Calculated properties

When Te_P-doped InAlP2 (P-4m2) at 6.25% site fraction, 1.4×10²¹ Te/cm³ (non-SOC calculation, ordered alloy host at its undoped r2SCAN lattice constants, periodic neutral impurity array) is calculated with HSE06 on r²SCAN geometries (remark: this method missed its lab check), the calculated doping-induced band gap change between the host-like band edges is -0.115 eV.
When InN (P63mc) with C on 1.39% of the In sites (4.5×10²⁰ cm⁻³) (periodic array of neutral dopants, at the undoped r2SCAN lattice, site symmetry m, no spin-orbit coupling) is calculated with LAK on r²SCAN geometries (remark: the same calculation in HSE06 missed its lab check), the calculated doping-induced band gap change between the host-like band edges is -0.051 eV.
When lead-doped Si3Ge (P-4m2) with [Pb_Si] = 1.5×10²¹ cm⁻³ (4.17% of that sublattice) (ordered alloy host, neutral dopants in a periodic supercell, site with 2 Si and 2 Ge neighbors, lattice fixed at undoped r2SCAN values, C_2v site, without spin-orbit coupling) is calculated with r2SCAN meta-GGA (remark: the same calculation in HSE06 missed its lab check; another form is close in energy, and other methods may prefer it), the calculated doping-induced band gap change between the host-like band edges is -0.086 eV.
When N-substituted ZnSe (F-43m, 1.56% N occupancy on the Se site, 3.4×10²⁰ cm⁻³) (regularly spaced neutral dopants, constrained to the pristine r2SCAN cell, no SO coupling) is calculated with r2SCAN meta-GGA (remark: the same calculation in HSE06 missed its lab check), the calculated doping-induced band gap change between the host-like band edges is -0.074 eV.
We ran LAK on r²SCAN geometries on Te-substituted AlP (F-43m, 3.12% Te occupancy on the P site, 7.6×10²⁰ cm⁻³) (regularly spaced neutral dopants, constrained to the pristine r2SCAN cell, no SO coupling) (remark: the same calculation in HSE06 missed its lab check) and found that its calculated doping-induced band gap change between the host-like band edges is -0.022 eV.
We ran TASK on r²SCAN geometries on 4H-SiC (P63mc) with Mg on 1.56% of the C sites (7.6×10²⁰ cm⁻³) (periodic array of neutral dopants, site beside 4 Si (hexagonal), at the undoped r2SCAN lattice, site symmetry m, no spin-orbit coupling) (remark: not checked against measurements; another form is close in energy, and other methods may prefer it; other states lie between the host-like edges) and found that its calculated doping-induced band gap change between the host-like band edges is 0.186 eV.
When Be-substituted AlP (F-43m, 3.12% Be occupancy on the Al site, 7.6×10²⁰ cm⁻³) (regularly spaced neutral dopants, constrained to the pristine r2SCAN cell, no SO coupling) is calculated with HSE06 on r²SCAN geometries (remark: this method missed its lab check), the calculated doping-induced band gap change between the host-like band edges is -0.040 eV.
When γ-InSe (R3m) with Cd on 3.12% of the In sites (5.3×10²⁰ cm⁻³) (bulk layered crystal, periodic array of neutral dopants, site beside 3 Se and 1 In (in its layer's lower half, along z), at the undoped r2SCAN+rVV10 lattice, site symmetry 3m, no spin-orbit coupling) is calculated with TASK on r²SCAN+rVV10 geometries (remark: the same calculation in HSE06 missed its lab check; another form is close in energy, and other methods may prefer it), the calculated doping-induced band gap change between the host-like band edges is -0.024 eV.